| crystal | space group | system | functional | remark | smallest-magnitude principal value of the ⁶⁹Ga hyperfine tensor [MHz] | intermediate-magnitude principal value of the ⁶⁹Ga hyperfine tensor [MHz] | ⁶⁹Ga principal hyperfine coupling constant (largest in magnitude) [MHz] |
|---|---|---|---|---|---|---|---|
| GaN | - | Sb at the Ga position, charge +1, spin 1/2, about C3v symmetry, nucleus: Ga with 4 N at 1.92 to 1.97 Å, 3.88 Å from the atom with the most spin, mean of 6 alike | HSE | the isotropic part lacks core polarization | -6.66 | -7.90 | -8.04 |
| beta-Ga2O3 | C2/m | Cr on Ga's site, charge +1, spin 1, on the Ga site with 6 O at a mean 2.00 Å, about Cs symmetry, nucleus: Ga with 6 O at 1.93 to 2.12 Å, 3.14 Å from the atom with the most spin, mean of 2 alike | HSE | the isotropic part lacks core polarization | 12.1 | 12.2 | 14.9 |